First-principles data

Crystal & Case & Method & Remark & Energy to release H to an interstitial site 5.8 Å into amorphous InGaZnO$_4$, Fermi level at mid-gap of amorphous InGaZnO$_4$ [eV] \\
\hline
W_Ga + H near the interface of amorphous HfO$_2$ on amorphous InGaZnO$_4$ & a-InGaZnO$_4$ side of interface 1, d = 2.8 Å & HSE06 & one site in one model; binding against interstitial H probably comes from the glass's unlike sites, not an attraction; includes a wider rearrangement of the stack; an unsure charge correction; not checked against measurements & 0.51 \\